crystal, symmetry, case, method, remark, result
N5Sc4Y, "Immm, no. 71", -3% (100) biaxial strain, LAK, -, volume 11.8 Å³ per atom
tetragonal barium acetylide, -, -, WC, -, volume 22.3 Å³ per atom
Al2NiRu, "P4/mmm, no. 123", +1% (110) biaxial strain, RPBE, -, "density of states within about 0.2 eV of the Fermi level 0.367 states/eV per atom; mean Fermi velocity 5.079 10⁵ m/s; energy relative to the unstrained cell 2.804 meV/atom; mean in-plane stress, positive in tension 3.405 GPa"
SrMg4Hf, P-6m2, -, LDA, -, formation energy 0.18 eV per atom
GeTe (germanium monotelluride), -, "atomically thin sheet, under an in-plane biaxial strain of +3%", SCAN, -, ionization potential 4.51 eV
ordered PbSe0.5Te0.5, "R-3m, no. 166", -, PBE, -, volume 32.8 Å³ per atom
Ga5As4Sb, Imm2, +1% biaxial strain in the (010) plane, PBEsol, -, "energy relative to the unstrained cell 1.847 meV/atom; mean in-plane stress, positive in tension 1.348 GPa"
PtCu6, R-3m, -1% biaxial strain in the (0001) plane, r2SCAN, -, strain normal to the (0001) plane 0.803 %
AlLu2O6Sc, "R-3, no. 148", -, SevenNet-l3i5 (machine-learned potential), without LO-TO splitting, highest zone-center phonon frequency 670 cm⁻¹
V2RuCoSi2, R-3m, -1% biaxial strain in the (0001) plane, SevenNet-0 (machine-learned potential), -, volume 14.5 Å³ per atom
WMoTe4, P-3m1, +0.75% biaxial strain in the (0001) plane, rev-vdW-DF2, -, "energy relative to the unstrained cell 1.262 meV/atom; mean in-plane stress, positive in tension 1.108 GPa"
ordered W0.5Mo0.5Si2, "C2/m, no. 12", -1.5% (001) biaxial strain, PBEsol, -, calculated band gap 0.00 eV